DFT results

PBEsol ΔSCF on r²SCAN geometries predicts that a Hf atom (bonded to 7 O at 2.00 to 2.30 Å; bonded to the added O; 2.7 Å into the monoclinic HfO2(010) from the electrode's outer plane) at interstitial O (1.5 Å into the monoclinic HfO2(010) from the electrode's outer plane) in a stack of W(110)/monoclinic HfO2(010)/W(110) with an excess of 5.6 O atoms nm⁻² (remark: atoms' shifts narrowly missed their lab check; one small model of the interface; a final state screened by an electron from the metal, up to 1 eV under the poorly screened one; the oxide's binding energies are probably too high) has an offset of the solid's Fermi-referenced Hf 4f binding energy from the vacuum-referenced Hf 4f ionization energy of gaseous HfF4 of -9.08 eV.